compound, space group, system, functional, remark, result
Fr2KI3, P-3m1, -, PBEsol, -, elastic stiffness c44 8.68 GPa; Poisson's ratio (Voigt–Reuss–Hill average) 0.307; longitudinal sound speed in the polycrystalline material 1.925 km/s; shear sound speed (polycrystalline) 1.015 km/s; θ_D from elastic constants 89.85 K
Ti2Sn3Se10, C2/m, -, LDA, -, "near-Fermi-level density of states (DOS, window half-width ≈ 0.4 eV) 0.434 states/eV per atom"
Mg3Y3PtGa2, P31m, "neutral Y vacancy, 27-atom cell, from the pure elements", HSE06, doubtful: it includes the strain energy of another functional's geometry, formation energy E_f 3.8 eV
SnAl2Sr3Ge(1 0 0) slab, "Imm2, orthorhombic", 4.3 Å film, r2SCAN, -, "near-Fermi-level density of states (DOS, window half-width ≈ 0.2 eV) 0.863 states/eV per atom"
In3GaPSb3, R3m, "neutral Sb vacancy (next to 1 Ga and 3 In), 32-atom cell", HSE06, -, "near-Fermi-level density of states (DOS, window half-width ≈ 0.4 eV) 0.106 states/eV per atom"
IrNaK2H6(1 1 0) slab, "Fm-3m, cubic", 5.7 Å film, HSE06, -, ionization potential (IP) 4.7 eV
Ca4GeTe4Se, I4, -, vdW-DF3-opt2, doubtful: it includes the strain energy of another functional's geometry, formation energy referenced to the I4 phases of Ca4GeSe5 and Ca4GeTe5 13.52 meV/atom
MgNb2Ir2, P4/mbm, "(100) surface, 3.8 Å film", HSE06, doubtful: it includes the strain energy of another functional's geometry, surface formation energy 2.4 J/m²
ordered Mg0.25Cd0.75Se0.5Te0.5, "Cmm2, orthorhombic", "Bi substituting for Te (Bi_Te), 1 in 8", DD-r²SCANH, doubtful, calculated max. energy gap near E_F 1.034 eV
CrNi8, I4/mmm, "Zn substituting for Ni (next to 1 Cr and 11 Ni), 1 in 24", PBEsol, -, substitution energy -0.4 eV
ordered In0.4Ga0.6P0.2As0.8(1 0 0) slab, "Imm2, orthorhombic", 8.2 Å film, PET-OMat-S+D3(BJ) (machine-learned potential), -, surface formation energy 0.7 J/m²
Bi4Rh, "P4/nbm, tetragonal", -, PBEsol, -, elastic stiffness c33 81.34 GPa; elastic stiffness c44 8.22 GPa; Poisson's ratio (Voigt–Reuss–Hill average) 0.374; longitudinal sound speed in the polycrystalline material 2.845 km/s; shear sound speed (polycrystalline) 1.276 km/s; θ_D from elastic constants 143.7 K
MoHfO4(1 0 0) slab, "Cmmm, orthorhombic", 10.0 Å film, r2SCAN, -, workfunction 5.0 eV
Pt2ScSi(1 1 0) slab, "Cmcm, orthorhombic", 3.4 Å film, r2SCAN, doubtful, "near-Fermi-level density of states (DOS, window half-width ≈ 0.2 eV) 0.388 states/eV per atom"
Ni4Pt3(11-20) slab, "R3m, rhombohedral", 5.3 Å film, r2SCAN, -, surface formation energy 2.1 J/m²
Hg5O4Br2, "Ibam, orthorhombic", "In substituting for Hg (In_Hg) (site 1 of 3), 1 in 20", HSE06, doubtful: it includes the strain energy of another functional's geometry, substitution energy -2.5 eV